When the gas-phase reaction BiCl2 → BiCl + Cl is calculated with a collision-limit estimate on ωB97M(2)//PBE0-D3(BJ) (remark: not checked against measurements; spin-orbit coupling is treated only roughly), the common logarithm of an upper bound on the high-pressure-limit rate constant in s⁻¹ at 200 °C is -13.1, the common logarithm of an upper bound on the high-pressure-limit rate constant in s⁻¹ at 300 °C is -8.2 and the common logarithm of an upper bound on the high-pressure-limit rate constant in s⁻¹ at 400 °C is -4.7. When the gas-phase reaction [Lu(OMe)3]2 → 2 Lu(OMe)3 is calculated with a collision-limit estimate on r2SCAN-D4//PBE0-D3(BJ) (remark: not checked against measurements), the common logarithm of an upper bound on the high-pressure-limit rate constant in s⁻¹ at 200 °C is -9.7, the common logarithm of an upper bound on the high-pressure-limit rate constant in s⁻¹ at 300 °C is -4.2 and the common logarithm of an upper bound on the high-pressure-limit rate constant in s⁻¹ at 400 °C is -0.4.